Calculated properties

## TiN(100) (bare) vs. a-Si3N4 (NH2: 4.3 nm⁻², NH: 4.3 nm⁻²), initial uptake of tricarbonyl(2,3-dimethylbutadiene)ruthenium after the inhibitor trimethoxy(propyl)silane (100 Pa; a full layer wherever it stays), P_prec = 10 Pa
transition-state theory on optB88-vdW//r2SCAN+rVV10 (no better than guessing on published processes) results
remark: r2SCAN+rVV10 missed its lab check on sticking probabilities; first steps on ideal surfaces, not a film's selectivity; one patch of a glass that a learned potential made; the slab has a lower form; this approach missed its lab check on selectivity
base-10 logarithm of the TiN(100)-to-Si3N4 uptake rate ratio at 250 °C: 12.3
base-10 logarithm of the TiN(100)-to-Si3N4 uptake rate ratio at 350 °C: 10.6